First-principles data

Task: estimate the DFT (r2SCAN) result for a Zn atom (bonded to 4 O; 2.91 Å from the defect) at interstitial H (charge -1; as H on metal; nearest metals Ga at 1.7 Å, Zn at 1.8 Å, Ga at 2.9 Å, Zn at 2.9 Å and Ga at 3.2 Å) in amorphous InGaZnO4 (remark: such values missed their lab check; a learned potential made the glass; usually not the lowest form at this charge).
Answer: ⁶⁷Zn quadrupole coupling C_Q (eQV_zz/h) -23.2 MHz and electric field gradient asymmetry parameter 0.20